r²SCAN+rVV10 run on monolayer of GeS isostructural with SnS, at +2% strain along the zigzag axis with the other axis held, uniform polarization reversal at fixed lattice, s is the path length over all atoms (remark: not checked against measurements) finished: cation off-centring along the armchair axis at path coordinate s = 0.21 Å = 0.58 Å, cation off-centring along the armchair axis at path coordinate s = 0.43 Å = 0.45 Å, cation off-centring along the armchair axis at path coordinate s = 0.71 Å = 0.26 Å, cation off-centring along the armchair axis at path coordinate s = 1.18 Å = 0.02 Å, cation off-centring along the armchair axis at path coordinate s = 1.52 Å = 0.00 Å